First-principles data

Crystal & Symmetry & Theory & Remark & Formation energy referenced to the P21/m phases of Ba₂GeSe₄ and Sr₂GeSe₄ [meV per atom] \\
\hline
BaSr3Ge2Se8 & Pm & r2SCANh & doubtful: it includes the strain energy of another functional's geometry & 11.64 \\